Calculated properties

- bare TiN(100), inhibitor layer of trichloro(propyl)silane (bound by Si(nPr)Cl3 → SiC3H7Cl2* + Cl*), 1.78 nm² cell: RPBE//r2SCAN+rVV10 (remark: r2SCAN+rVV10 missed its lab check on layers' densities and losses; its electronic state is in doubt) saturated surface coverage, with filling stopped when sites run out or the energy gain per further molecule is more than 0.7 eV below that of the first 1.7 molecules per nm²